Computed values

Formula & System & Functional & Remark & Result \\
\hline
the reaction Rh(C2H4)2(acac)* → Rh(CH3C(O)CHC(CH2)O)(C2H4)2* + H* on Rh(111) precovered with 11.4 Al per nm² & 1.57 nm² cell, acac: acetylacetonate & harmonic transition-state theory on optB88-vdW//rev-vdW-DF2 & the same calculation in rev-vdW-DF2 missed its lab check on clean surfaces' barriers; the layer has a lower arrangement that the search missed; the barrier may be far too high, as the path may not begin at the reactant's lowest pose; the surface itself rearranges; the search may have missed a lower arrangement of the layer; may be too fast, as any rise to the separated fragments isn't counted & log10 of the reaction probability per gas-surface collision at 300 °C 0.0 \\
reaction Ru(hfac)2(CO)2* → Ru(CF3C(O)CC(CF3)O)(hfac)(CO)2* + H* on Ru(0001) precovered with 3.8 NH per nm² & 1.59 nm² cell, hfac: hexafluoroacetylacetonate & harmonic transition-state theory on rev-vdW-DF2 & this method missed its lab check on clean surfaces' barriers; any barrier to entering the layer is left out; may be too fast, as any rise to the separated fragments isn't counted & log10 of the reactive sticking probability at 300 °C, assuming no blocking by the layer 0.0 \\
Br loss from MoO2Br2* to give MoO2Br* and Br* on the Si-terminated (110) facet of Mo3Si already carrying 11.8 O adatoms per nm² & supercell area of 1.35 nm² & harmonic transition-state theory on rev-vdW-DF2 & this method missed its lab check on clean surfaces' barriers; the layer has a lower arrangement that the search missed; the saddle has no imaginary mode on a rigid slab; the surface itself rearranges; the layer rearranges into a higher form than its reference, and a lower one may exist; any barrier to entering the layer is left out & log10 of the reactive sticking probability at 300 °C, assuming no blocking by the layer 0.0 \\
the reaction AlH3(N(CH3)3)* → AlH2(N(CH3)3)* + H* on Al/Ni-terminated NiAl(110) precovered with 2.4 dmap per nm² & 1.64 nm² cell, dmap: 1-dimethylamino-2-propoxide & harmonic transition-state theory on RPBE//rev-vdW-DF2 & the layer has a lower arrangement that the search missed; any barrier to entering the layer is left out; may be too fast, as any rise to the separated fragments isn't counted & log10 of the reactive sticking probability at 300 °C, assuming no blocking by the layer 0.0 \\
SiH4* dissociation to SiH3* + H* on the (111) face of Si-terminated NiSi2 carrying 7.8 CO per nm² & supercell area of 1.15 nm² & harmonic transition-state theory on rev-vdW-DF2 & this method missed its lab check on clean surfaces' barriers; the layer has a lower arrangement that the search missed; counts from the reactant's rearranged layer; the top may be too high, as its layer is in a higher form than the reactant's; the layer is metastable; only an estimate, as no saddle converged & log10 of the reactive sticking probability at 300 °C, assuming no blocking by the layer -5.3 \\
Br loss from TiBr4* to form TiBr3* and Br* on the Si-terminated (111) facet of C54-type TiSi2 already bearing 17.6 H adatoms per nm² & supercell area of 1.36 nm² & harmonic transition-state theory on rev-vdW-DF2 & this method missed its lab check on clean surfaces' barriers; the layer has a lower arrangement that the search missed; the surface itself rearranges; the search may have missed a lower arrangement of the layer; may include a further rebuilding of the surface; may be too fast, as any rise to the separated fragments isn't counted & log10 of the reactive sticking probability at 300 °C, assuming no blocking by the layer -7.4 \\
the reaction Cu(hfac)(vtms)* → Cu(CF3C(O)CC(CF3)O)(vtms)* + H* on Al-terminated θ-CuAl2(001) precovered with 5.5 C2H5 per nm² & 1.83 nm² cell, hfac: hexafluoroacetylacetonate, vtms: vinyltrimethylsilane, SiC5H12 & harmonic transition-state theory on optB88-vdW//rev-vdW-DF2 & the same calculation in rev-vdW-DF2 missed its lab check on clean surfaces' barriers; the surface itself rearranges; the layer rearranges into a higher form than its reference, and a lower one may exist; any barrier to entering the layer is left out; may be too fast, as any rise to the separated fragments isn't counted & log10 of the reactive sticking probability at 300 °C, assuming no blocking by the layer -24.4 \\
reaction Sc(Me-amd)Cp2* → Sc(cyclo[CCHCHCHCH])(Me-amd)(Cp)* + H* on Al/Sc-terminated Al3Sc(111) precovered with 3.4 C2H5 per nm² & 2.03 nm² cell, Me-amd: N,N'-dimethylacetamidinate & harmonic transition-state theory on RPBE//rev-vdW-DF2 & may be too fast, as any rise to the separated fragments isn't counted & log10 of the reactive sticking probability at 300 °C, assuming no blocking by the layer -27.9 \\
reaction SiH3N(CH3)2* → SiH2N(CH3)2* + H* on Si-terminated CoSi2(111) precovered with 2.7 Me-amd per nm² & 1.49 nm² cell, Me-amd: N,N'-dimethylacetamidinate & harmonic transition-state theory on rev-vdW-DF2 & this method missed its lab check on clean surfaces' barriers; the layer has a lower arrangement that the search missed; may be too fast, as any rise to the separated fragments isn't counted & log10 of the reactive sticking probability at 300 °C, assuming no blocking by the layer -7.5 \\
Si2H6* dissociation to SiH3SiH2* + H* on the (10-12) face of Si-terminated NbSi2 carrying 7.8 CH3O per nm² & supercell area of 1.53 nm² & harmonic transition-state theory on r2SCAN+rVV10//rev-vdW-DF2 & the same calculation in rev-vdW-DF2 missed its lab check on clean surfaces' barriers; the surface itself rearranges; the barrier may be far too high, as the top wasn't joined to the reactant; no saddle, as the path falls straight to the products & log10 of the reactive sticking probability at 300 °C, assuming no blocking by the layer -12.9 \\
reaction Ti(CH3)Cl3* → TiCl3* + CH3* on Al-terminated γ-TiAl(110) precovered with 8.8 Cl per nm² & supercell area of 1.37 nm² & harmonic transition-state theory on rev-vdW-DF2 & this method missed its lab check on clean surfaces' barriers; the layer has a lower arrangement that the search missed; the surface itself rearranges; counts from the reactant's rearranged layer; the top may be too high, as its layer is in a higher form than the reactant's; the search may have missed a lower arrangement of the layer; may include a further rebuilding of the surface; the layer is metastable; no saddle, and the path may rise further; may be too fast, as any rise to the separated fragments isn't counted & log10 of the reactive sticking probability at 300 °C, assuming no blocking by the layer -19.1 \\
reaction Ru(CO)4* → Ru(CO)3* + CO* on Ru/Si-terminated CsCl-type RuSi(110) precovered with 5.1 Cl per nm² & supercell area of 0.97 nm² & harmonic transition-state theory on r2SCAN+rVV10//rev-vdW-DF2 & the same calculation in rev-vdW-DF2 missed its lab check on clean surfaces' barriers; the barrier may be too high, as the path starts above the reactants' lowest state; the saddle has no imaginary mode on a rigid slab; the layer rearranges into a higher form than its reference, and a lower one may exist; may be too fast, as any rise to the separated fragments isn't counted & log10 of the reactive sticking probability at 300 °C, assuming no blocking by the layer 0.0 \\
reaction Ir(EtCp)(cod)* → Ir(cyclo[C(CHCH3)CHCHCHCH])(cod)* + H* on Ir(111) precovered with 3.7 CO per nm² & 1.61 nm² cell, cod: 1,5-cyclooctadiene & harmonic transition-state theory on r2SCAN+rVV10//rev-vdW-DF2 & the same calculation in rev-vdW-DF2 missed its lab check on clean surfaces' barriers; any barrier to entering the layer is left out; may be too fast, as any rise to the separated fragments isn't counted & log10 of the reactive sticking probability at 300 °C, assuming no blocking by the layer 0.0 \\
reaction MoHCp(CO)3* → MoHCp(CO)2* + CO* on Mo(110) precovered with 1.7 (Cp) per nm² & supercell area of 1.75 nm² & harmonic transition-state theory on optB88-vdW//rev-vdW-DF2 & the same calculation in rev-vdW-DF2 missed its lab check on clean surfaces' barriers; an earlier saddle may be higher; may be too fast, as any rise to the separated fragments isn't counted & log10 of the reactive sticking probability at 300 °C, assuming no blocking by the layer 0.0 \\
the reaction Co(iPr-amd)2* → Co(iPr-amd)* + iPr-amd* on Co/Si-terminated CoSi(100) precovered with 5.1 Cl per nm² & 1.56 nm² cell, iPr-amd: N,N'-diisopropylacetamidinate & harmonic transition-state theory on optB88-vdW//rev-vdW-DF2 & the same calculation in rev-vdW-DF2 missed its lab check on clean surfaces' barriers; the surface itself rearranges; the layer rearranges into a higher form than its reference, and a lower one may exist; a lower path may have been missed; no saddle was found on the path; may be too fast, as any rise to the separated fragments isn't counted & log10 of the reactive sticking probability at 300 °C, assuming no blocking by the layer -6.5 \\
Cl loss from Al(CH3)2Cl* to give Al(CH3)2* and Cl* on the Al-terminated (110) facet of Al3Ta already carrying 8.6 C adatoms per nm² & supercell area of 1.4 nm² & harmonic transition-state theory on RPBE//rev-vdW-DF2 & the layer has a lower arrangement that the search missed; the surface itself rearranges; may include a further rebuilding of the surface; further bonds break past the saddle & log10 of the reactive sticking probability at 300 °C, assuming no blocking by the layer 0.0 \\